{"formula": "Cr₂TiNbN₄", "sg": "P1", "case": "C_{N} (site 5 of 8), 1 in every 16 substituted", "xc": "PBEsol", "substitutional energy [eV]": 1.34}
{"formula": "UNi₄In", "sg": "F4̄3m", "case": "Pb_{In}, 1 in every 4 substituted", "xc": "LDA", "remark": "doubtful: it includes the strain energy of another functional's geometry", "substitutional energy [eV]": 0.91}
{"formula": "Al2O3", "sg": "P21/c", "case": "(010) surface, 6.0 Å film", "xc": "rSCAN", "electron affinity χ [eV]": 3.45, "experiment": "Al2O3 (phase not stated): electron affinity = 1.92 eV"}
{"formula": "LaTiAlGe2", "sg": "I-4m2", "case": "(100) surface, 6.1 Å film", "xc": "r2SCAN", "average nearest-neighbor distance [angstrom]": 2.690, "distance between the top and bottom atomic planes of the slab [angstrom]": 4.469, "minimum distance between any two atoms [angstrom]": 2.529}
{"formula": "Ti₃AgAl₄", "sg": "P2/m", "case": "V_{Al}⁰ (next to 2 Ag, 4 Al and 6 Ti), pure-element reservoirs, 32-atom supercell", "xc": "PBEsol", "energy of formation [eV]": 2.48}
{"formula": "KMgAgS₂", "sg": "P2/c", "case": "S_{Ag}⁰, cell size N_atoms = 40", "xc": "PBEsol", "calculated maximum gap around the Fermi energy [eV]": 1.757, "calculated occupied-unoccupied gap [eV]": 0.307}
{"formula": "CaLaSe₂", "sg": "P4/mmm", "xc": "PBEsol", "ΔHf [eV/atom]": -2.00}
{"formula": "silver aluminium sulfide (AgAlS₂)", "sg": "Pna2₁", "case": "(010) surface plane, 3.9 Å slab", "xc": "HSE06", "surface energy γ [J/m²]": 0.42}
{"formula": "LaIrAl₃", "sg": "I4mm", "case": "(100) surface plane, 8.6 Å slab", "xc": "MGGAC", "calculated E_gap [eV]": 0.00}
{"formula": "TiSnSe4", "sg": "P-1", "case": "In substituting for Sn, 1 in 4", "xc": "TM", "density of states within about 0.4 eV of the Fermi energy [states/eV per atom]": 0.390}
{"formula": "Ti₆Nb₃FeCo₂", "sg": "Cmmm", "xc": "PET-OMat-S (machine-learned potential)", "Voigt–Reuss–Hill shear modulus [GPa]": 44.49, "aggregate Young's modulus Y (VRH) [GPa]": 121.3, "highest zone-center phonon frequency of the computed cell [1/cm]": 269.3, "E_mix (ref. Ti₂NbCo and Ti₂NbFe, both P4/mmm) [meV per atom]": 3.888, "VRH Poisson's ratio": 0.363, "vL (polycrystal) [km s⁻¹]": 5.573}
{"formula": "V₃W₆Cr₂", "sg": "C2/m", "case": "(110) surface plane, 8.5 Å slab", "xc": "PBEsol", "surface energy γ [J/m²]": 3.58}